{"compound": "In3Al2P5", "space_group": "Imm2", "method": "PBEsol+D3(BJ)", "remark": "doubtful: it includes the strain energy of another functional's geometry", "formation energy [eV atom⁻¹]": -0.29}
{"compound": "Sn2S2SeTe", "space_group": "P3m1", "method": "r2SCAN+rVV10+SOC", "formation energy [eV atom⁻¹]": -0.39}
{"compound": "ordered Nb2Te0.5Se0.5", "space_group": "Imma", "method": "optB88-vdW", "formation energy [eV atom⁻¹]": -0.40}
{"compound": "Cd7S6Se", "space_group": "R3m", "method": "PET-OMAD-S+D3(BJ) (machine-learned potential)", "formation energy [eV atom⁻¹]": -0.64}
{"compound": "Zn2AsI", "space_group": "I-42d", "method": "r2SCAN+D3(BJ)", "formation energy [eV atom⁻¹]": -0.47}
{"compound": "Al4BAs3Sb2", "space_group": "R3m", "method": "PET-OMat-S (machine-learned potential)", "formation energy [eV atom⁻¹]": -0.05}
{"compound": "rhombohedral Bi2Te3", "space_group": "R-3m", "method": "HSE06+D3(BJ)", "remark": "doubtful: it includes the strain energy of another functional's geometry", "formation energy [eV atom⁻¹]": -0.24, "expt.": "formation enthalpy -77.4 kJ/mol (298 K)"}
{"compound": "scandium indium aluminum nitride ScIn2AlN4", "space_group": "Amm2", "method": "DFT-PBEsol", "formation energy [eV atom⁻¹]": -0.77}
{"compound": "ZnMg3STe3", "space_group": "R3m", "method": "mBEEF", "formation energy [eV atom⁻¹]": -0.99}
{"compound": "Ti2MoSi6", "space_group": "C222", "method": "PET-OMAD-S (machine-learned potential)", "formation energy [eV atom⁻¹]": -0.64}
{"compound": "MoSi2-type PdTi2", "method": "PET-OMat-S (machine-learned potential)", "formation energy [eV atom⁻¹]": -0.46}
{"compound": "Ca2SiS4", "space_group": "Ama2", "method": "PET-OMat-S (machine-learned potential)", "formation energy [eV atom⁻¹]": -1.51}
{"compound": "Zr-Ni-Zn-Al compound ZrNiZnAl", "space_group": "P-6m2", "method": "SevenNet-0 (machine-learned potential)", "formation energy [eV atom⁻¹]": -0.47}
{"compound": "Mg-La-Ag-In compound MgLaAgIn", "space_group": "F-43m", "method": "WC", "formation energy [eV atom⁻¹]": -0.37}
{"compound": "thallium tin mercury telluride Tl2SnHg2Te4", "space_group": "C2/m", "method": "PET-OMAD-S (machine-learned potential)", "formation energy [eV atom⁻¹]": -0.18}
{"compound": "barium strontium gold arsenide BaSrAuAs", "space_group": "F-43m", "method": "MS2", "formation energy [eV atom⁻¹]": -0.93}
{"compound": "Cr-Au-Pd compound CrAu2Pd", "space_group": "P4/mmm", "method": "vdW-DF-cx", "formation energy [eV atom⁻¹]": 0.00}
{"compound": "Fe-Sn compound Fe5Sn", "space_group": "P-3m1", "method": "optB88-vdW", "formation energy [eV atom⁻¹]": 0.06}
{"compound": "magnesium tin selenide MgSnSe2", "space_group": "P3m1", "method": "SCAN", "formation energy [eV atom⁻¹]": -0.85}
{"compound": "SrMgZn2", "space_group": "R3m", "method": "SevenNet-l3i5 (machine-learned potential)", "formation energy [eV atom⁻¹]": -0.17}
{"compound": "yttrium aluminum selenide YAlSe3", "space_group": "P3m1", "method": "DFT (LDA)", "formation energy [eV atom⁻¹]": -1.31}
{"compound": "Ba2SrH3O3Br3", "space_group": "R3", "method": "DFT (LDA)", "formation energy [eV atom⁻¹]": -2.41}
{"compound": "rubidium palladium hydride Rb2PdH6", "space_group": "Fm-3m", "method": "RPA@r2SCAN", "formation energy [eV atom⁻¹]": -0.22}
{"compound": "Sc-Pt-Zn compound ScPt2Zn", "space_group": "I4/mmm", "method": "r2SCAN+SOC", "formation energy [eV atom⁻¹]": -1.02}
{"compound": "CsGeSeS2", "space_group": "P1", "method": "DFT-PBEsol", "formation energy [eV atom⁻¹]": -0.66}
{"compound": "ZrTl2Cl4I2", "space_group": "C2/m", "method": "PET-OMAD-S (machine-learned potential)", "formation energy [eV atom⁻¹]": -1.33}
{"compound": "ordered In0.4Sc0.6N", "space_group": "C2/m", "method": "hybrid DFT (HSE06)", "remark": "doubtful: it includes the strain energy of another functional's geometry", "formation energy [eV atom⁻¹]": -1.12}
{"compound": "Al2ZnGeO6", "space_group": "R3", "method": "DFT (r2SCAN)", "formation energy [eV atom⁻¹]": -2.51}
{"compound": "Al2InAsP2", "space_group": "P3m1", "method": "RPA@r2SCAN", "formation energy [eV atom⁻¹]": -0.59}
{"compound": "titanium silicide Ti2Si", "space_group": "I4/mcm", "method": "optB86b-vdW", "remark": "doubtful: it includes the strain energy of another functional's geometry", "formation energy [eV atom⁻¹]": -0.68}
{"compound": "calcium phosphide CaP4", "space_group": "P21/c", "method": "PET-OMAD-S (machine-learned potential)", "formation energy [eV atom⁻¹]": -0.50}
{"compound": "tin titanium telluride Sn2TiTe6", "space_group": "C2/m", "method": "hybrid DFT (HSE06)", "remark": "doubtful: it includes the strain energy of another functional's geometry", "formation energy [eV atom⁻¹]": -0.28}